First-principles data

When the (010) surface of Bi(N₃)₃ (P1̄, #2) is calculated with HSE06, as a correction to r2SCAN+rVV10, the HSE06-calculated ionization energy (IE) is 7.57 eV and the HSE06 electron affinity of the most stable surface is 4.27 eV.
When the (0001) surface of BiSbTeSe₂ (R3m, #160) is calculated with HSE06, as a correction to r2SCAN+rVV10 (remark: from the mean of two unlike faces), the HSE06-calculated ionization energy (IE) is 4.96 eV and the HSE06 electron affinity of the most stable surface is 4.44 eV.
We ran HSE06, as a correction to r2SCAN+rVV10 on the (100) surface of Ba₂CdAs₂ (Cmc2₁, #36) and found that its HSE06-calculated ionization energy (IE) is 3.66 eV and its electron affinity (EA) from the HSE06 hybrid functional is 2.48 eV.
We ran HSE06, as a correction to r2SCAN+rVV10 on the (001) surface of matlockite-type SrBrF (P4/nmm, #129) and found that its HSE06-calculated ionization energy (IE) is 8.15 eV and its HSE06 electron affinity of the most stable surface is 1.78 eV.
When the (0001) surface of MgGeBr4 (R-3m) is calculated with HSE06, as a correction to r2SCAN+rVV10, the HSE06-calculated ionization energy (IE) is 6.66 eV and the HSE06 electron affinity of the most stable surface is 3.51 eV.
When the (101̄4) surface of O3-NaCrO₂ is calculated with HSE06, as a correction to r2SCAN+rVV10, the HSE06-calculated ionization energy (IE) is 5.03 eV and the HSE06 electron affinity of the most stable surface is 0.15 eV.
We ran HSE06, as a correction to r2SCAN+rVV10 on the (1̄12) surface of Bi₄O₇ (P1̄, #2) and found that its HSE06-calculated ionization energy (IE) is 6.60 eV and its electron affinity (EA) from the HSE06 hybrid functional is 4.23 eV.
When the (001) surface of stannite Cu₂CdSiTe₄ is calculated with HSE06, as a correction to r2SCAN+rVV10, the HSE06-calculated ionization energy (IE) is 4.94 eV and the HSE06 electron affinity of the most stable surface is 3.52 eV.